With ωB97M-V/SMD//B3LYP-D4, we obtain for aqueous Ge-O scission with H3PO4 as the etching species (GeF3-OSiH3 cluster for SiGe oxide) (3 further explicit waters, etchant at 1 mol/L, an alternative to the lowest path found, associative path) (remark: this method missed its lab check; rough, as a constrained structure stands in for a saddle) a Gibbs free energy barrier at 25 °C (largest rise from the reactants or any preceding minimum) of 53.6 kJ/mol.
As measured, Co (hcp, P63/mmc) has a work function of 5 eV. With PBEsol, we obtain for a (20-21)-oriented surface of Co [P63/mmc] (unreconstructed, terrace ending in a close pair of planes, vicinal to (10-11), lowest-energy edge termination in PBEsol, whose least coordinated atom is Co with 8 neighbours) (remark: not checked against measurements) a vacuum work function of 4.88 eV.
With a mean-field microkinetic model on RPBE//rev-vdW-DF2 (worse than guessing on published processes), we obtain for AB-type thermal ALD of Ru on Ru(10-15) (A = Ru(C6H6)(chd), B = O3) (doses: 10 Pa for 2 s then 100 Pa for 10 s, with 5 s purges, chd: 1,3-cyclohexadiene) (remark: this model missed its lab check; every site acts as a step edge in the model; the precursor already loosens a ligand as it lands; the model has no sink for the precursor's carbon, so any that stays limits growth; saturation is unsure, as dense layers rebuild the surface; self-limited growth) a net growth per cycle of ruthenium at a deposition temperature of 200 °C of 7.9 atoms/nm².
With HSE06 on r2SCAN geometries, we obtain for an O atom (bonded to 1 Ga and 3 Zn; 3.62 Å from the defect) at an O vacancy (charge +2; the missing O was bonded to 1 Ga and 3 Zn; nearest metals Zn at 2.3 Å, Zn at 2.5 Å, Zn at 2.6 Å, Ga at 2.8 Å and Zn at 3.2 Å) in amorphous InGaZnO_x (In/Ga/Zn molar ratio 1/3/6) (remark: such values missed their lab check; a learned potential made the glass; includes a lasting rearrangement of the glass) a nuclear quadrupole coupling constant C_Q of ¹⁷O of 1.91 MHz.
Calculations on the reaction Mo(CH2CHCH2)Cp(CO)2* + O* → Mo(CH2CCH2)Cp(CO)2* + OH* on Mo(111) with optB88-vdW//rev-vdW-DF2 (remark: the same calculation in rev-vdW-DF2 missed its lab check) yield an ETS − EIS, with the reactants adsorbed separately as the initial state of 1.51 eV.
Calculations on the reaction O-Si(OEt)3* + H2O + H2O → O-Si(OH)(OEt)2* + EtOH + H2O (co-reactant's ligand exchange; following O-H* + Si(OEt)4 → O-Si(OEt)3* + EtOH; the grafted Si is bonded to one O of the surface) on α-cristobalite SiO2(101) with 4.9 single Si-OH groups per nm² (1.63 nm² cell) with r2SCAN+rVV10 yield a ZPE contribution to the surface reaction barrier Ea, referenced to the adsorbed reactant of -0.09 eV, a ZPE correction to the apparent activation barrier, measured from the separated reactants of 0.11 eV, a zero-point correction to the co-adsorption energy of both molecules before reaction of 0.21 eV and a ZPE correction to the reaction energy, separated reactants → separated products of 0.03 eV.
With r2SCAN, we obtain for Re migration by the vacancy mechanism in Ni2Al3 [P-3m1] (on Ni's site, paired with a vacancy of Ni) (remark: not checked against measurements; activation energies built on it missed their lab check) an Em in the (001) plane of 2.68 eV, an upper bound on the 3D migration barrier of 2.79 eV and a maximum saddle-point energy of the dopant-moving jumps, with the lowest dopant–vacancy pair as zero of 2.68 eV.
With rev-vdW-DF2, we obtain for CHCCHCCHO adsorbed on the Rh (100) facet a d_min(C–Rh), adsorbate C to surface Rh of 1.98 Å, a d_min(O–Rh), adsorbate O to surface Rh of 2.16 Å, a r(C–H) within the adsorbate of 1.10 Å, a maximum C-C bond length within the adsorbate of 1.47 Å and a r(C–O) within the adsorbate of 1.35 Å.
With one-shot HSE06 on r2SCAN+rVV10 orbitals and geometries, we obtain for an unsupported (101) nanosheet comprising 6 cationic layers of t-Hf0.5Zr0.5O2 (P42/nmc) (indexed on a 3.6 × 3.6 × 5.2 Å cell, Hf and Zr in alternate planes, with 2 H2O taken up on each face, doped with 2 N for O and 1 O vacancy per 45 Å² cell, dopants in the second cation layer at the face with the higher vacuum level before doping) (remark: the same calculation in r2SCAN+rVV10 missed its lab check; includes a lasting rearrangement of the host) a dopant segregation energy with respect to the film centre (negative if favourable) of -0.056 eV per N.
Calculations on a Hg(C) center in cubic diamond (C) (charge +1, spin 3/2, about Td symmetry, nucleus: C with 4 C at 1.54 to 1.56 Å, 2.56 Å from the atom with the most spin, mean of 12 alike) with DD-PBE0 on HSE06 geometries yield a carbon-13 contact hyperfine coupling of 3.17 MHz, an axial component b of the carbon-13 hyperfine tensor (A∥ = a + 2b) of -0.39 MHz and a Voronoi atomic spin population ρ of 0.015 electrons.
Calculations on an O atom (bonded to 3 Ga; 2.60 Å from the defect) at interstitial H (charge -1; as a hydroxyl; nearest metals Ga at 2.4 Å, Ga at 2.5 Å, Ga at 2.6 Å, Ga at 3.1 Å and Ga at 3.2 Å) in amorphous ternary oxide containing gallium and zinc in a mole ratio of 5 to 1 with LAK on r2SCAN geometries (remark: such values missed their lab check; a learned potential made the glass; metals trap two of the electrons; includes a lasting rearrangement of the glass) yield a nuclear quadrupole coupling constant C_Q of ¹⁷O of 5.06 MHz.
With DD-r2SCAN, we obtain for the (S(As)–V(In)) defect complex in CuAu-type In0.5Ga0.5As (an ordered alloy, in its lowest form at each charge) (remark: the spin is unsure; not checked against measurements) a lowest eigenvalue of the elastic dipole tensor in charge state 0 (positive for lattice expansion) of -14.0 eV, a middle principal value of the elastic dipole tensor Pij at q = 0 (positive = expands the crystal) of -9.9 eV and a maximum eigenvalue of the elastic dipole tensor Pij for q = 0 (positive = expansive) of -3.5 eV.
Calculations on an F atom (in F5W; bonded to W, and to La of the surface) of the adsorbed product of the step O-H* + WF6 → O-WF5* + HF on hydroxylated hexagonal La2O3(0001), with 10.0 OH per nm² (coverage 0.83 per nm²) with PBEsol ΔSCF on r2SCAN+rVV10 geometries (remark: not checked against measurements; one of several forms of this termination; the surface is metastable, as it has a lower form; the product may have lower forms; a little less sure, as it converged slowly) yield a F 1s core-electron binding energy shift (ΔCEBE) relative to F bound to W in an isolated WF6 molecule of -5.68 eV.
With HISS, we obtain for the (N(O)–N(O)) defect complex in m-HfO2 (on the O site with 3 Hf neighbours at a mean 2.08 Å and the O site with 3 Hf neighbours at a mean 2.08 Å, net spin 1 μB at charge +1 and 0 μB at charge 0) (remark: it has rearranged away from the named sites; one charge is never the lowest (negative U); such barriers missed their lab check, and real ones can be far lower) a ΔEb for electron capture, q = +1 (classical, from potential energy curves along the configuration coordinate) of 1.31 eV and a Marcus activation energy for electron capture by the defect in charge state +1 of 0.39 eV.
With HSE06 on r2SCAN geometries, we obtain for an H atom (of a hydroxyl; nearest O at 0.999 and 1.65 Å; its O has Ga at 1.89 Å (which has 4 O), Ga at 2.15 Å (5 O)) at interstitial H (charge +1; as a hydroxyl; nearest metals Ga at 2.4 Å, Zn at 2.6 Å, Zn at 2.6 Å, Ga at 2.6 Å and Zn at 2.7 Å) in amorphous ternary oxide containing gallium and zinc in a mole ratio of 1 to 1 (remark: such values missed their lab check, which had only other elements; a learned potential made the glass) a ²H C_Q of 0.194 MHz and an electric-field-gradient (EFG) asymmetry η of 0.13.
Calculations on the recoil ejection of O from the surface of Si0.5Ge0.5(100)-(2×1), with one H on each dimer atom, then modified (added O: 6.5 per nm²) (kick along the outward normal to the O atom, which has 2 O-Si bonds to the surface and lies 1.21 Å below the highest atom, 1.22 nm² cell at 0 K, one trajectory after a recoil of 12.02 eV) with r2SCAN molecular dynamics yield a change in potential energy ΔU at t = 4.59 fs of 1.86 eV, a change in potential energy ΔU at t = 9.86 fs of 4.83 eV, a change in potential energy ΔU at t = 15.27 fs of 6.86 eV, a change in potential energy ΔU at t = 23.46 fs of 8.39 eV, a change in potential energy ΔU at t = 34.49 fs of 8.92 eV and a change in potential energy ΔU at t = 50.24 fs of 9.77 eV.
Calculations on La on Al's site next to interstitial O in alpha-Al2O3 [R-3c] (charge +2, spin 1, about C1 symmetry, nucleus: La with 11 O at 2.11 to 3.06 Å, part of the defect, 4.18 Å from the atom with the most spin) with DD-PBE0 on HSE06 geometries yield a Voronoi atomic spin population ρ of 0.018 electrons.
With r2SCAN, we obtain for a free-standing 0.68 nm thick (111) film of ScAl [Pm-3m] (7 atomic layers, both faces Al-terminated, 300 K, current along [10-1]) (remark: not checked against measurements) a G_ball/W of 3.14 G₀/nm, a ballistic conductance per unit cross-sectional area of 0.357 ×10¹⁵ S/m², a ballistic conductance per unit area normalised by its bulk value of 0.924 and a conductivity relative to bulk at the same constant relaxation time of 0.619.
With LDA, we obtain for an antiparallel heterostructure with CdCl2 as the upper layer and HfSe2 as the lower layer, at the midpoint of the AbC AcB to AbC BaC sliding path (sites lettered from the bottom, anions in capitals, strained to a common lattice) (remark: not checked against measurements) a total energy relative to the AbC AcB stacking of 17.44 meV per unit cell, an interlayer distance between facing atomic planes of 3.071 Å and an electrostatic potential step Δφ across the slab (vacuum above minus below) of 74.4 mV.
With PBEsol on r2SCAN geometries, we obtain for a single interstitial Ir atom in a-SrTiO3 (Fermi level at mid-gap) (remark: not checked against measurements; a learned potential made the glass) a preferred charge state of 1 e.
Calculations on an O atom (in CO; bonded to C) of reacted Fe(CO)5 (split into C4FeO4 (on Cu) and CO (on Cu)) on bare Cu(111) (coverage 1.14 per nm²) with PBEsol ΔSCF on r2SCAN+rVV10 geometries (remark: not checked against measurements; other products may be lower) yield a ΔEB(O 1s) + Φ(adsorbate-free surface), relative to the average over 5 O bonded to C in gaseous Fe(CO)5 of -3.71 eV.
With G0W0@ωB97X-D3(BJ)//ωB97X-D3(BJ), we obtain for gaseous Sn(NMe2) (name: (dimethylamido)tin) (remark: not checked against measurements) an EB of occupied level 7 (numbered from the HOMO, degenerate levels grouped) of 13.7 eV, an EB of occupied level 8 (numbered from the HOMO, degenerate levels grouped) of 13.8 eV, an EB of occupied level 9 (numbered from the HOMO, degenerate levels grouped) of 15.1 eV, an EB of occupied level 10 (numbered from the HOMO, degenerate levels grouped) of 15.4 eV, an EB of occupied level 11 (numbered from the HOMO, degenerate levels grouped) of 16.3 eV and an EB of occupied level 12 (numbered from the HOMO, degenerate levels grouped) of 20.1 eV.
Calculations on Ta(NtBu)(NEt2)3 adsorbed on bare β-Ga2O3(010) (coverage 0.49 per nm², intact) with rev-vdW-DF2//r2SCAN+rVV10 (remark: not checked against measurements; the surface is metastable, as it has a lower form) yield an adsorption energy (negative if bound) of -3.23 eV.
With r2SCAN, we obtain for a Zn(Hf) center in hafnon (HfSiO4) (net spin 1 μB at charge -1 and 0 μB at charge -2) (remark: one charge is never the lowest (negative U); less sure for a partly filled level) a configuration coordinate displacement ΔQ for the -1/-2 transition of 1.57 amu^½ Å and a maximum ionic displacement between the -1 and -2 charge states of 0.11 Å.